[r2SCAN] ZnRh2Ni5 [Fmmm, orthorhombic]: μ_0M_s = 0.62 T, DOS spin polarization at E_F = -41 %
[r2SCAN+U] MnMg2O4 [P4_122, tetragonal]: elastic stiffness C11 = 292 GPa, elastic stiffness C12 = 80.1 GPa, elastic stiffness C13 = 133 GPa, elastic stiffness C33 = 221 GPa, elastic stiffness C44 = 108 GPa, elastic stiffness C66 = 56.7 GPa